Simulation summary

When MgIn2Te4 (Ama2) is calculated with sX-LDA, the theoretical band-gap energy is 0.91 eV.

We ran HSE06+D3(BJ) on C18H12N2Se2 (P-1) (at 6 GPa) and found that its theoretical band-gap energy is 0.00 eV.

When MgZnHfO₄ (Cm, #8) is calculated with DFT-HSE06, the theoretical band-gap energy is 4.91 eV.

We ran LAK on Ti₃Ta₃Si₄ (Amm2, #38) and found that its theoretical band-gap energy is 0.00 eV.

When Ni6CoSi7 (P4/mmm) is calculated with DFT-PBEsol, the theoretical band-gap energy is 0.00 eV.

We ran SCAN on MgZrTe₂ (P6₃/mmc, #194) and found that its theoretical band-gap energy is 0.42 eV.

When Sn₄PbSi₃ (Amm2, #38) is calculated with DFT-HSE06, the theoretical band-gap energy is 0.00 eV.

When FeCl₂F₆ (R3̄, #148) (P = 1.5 GPa) is calculated with r2SCAN+D3(BJ), the theoretical band-gap energy is 0.00 eV.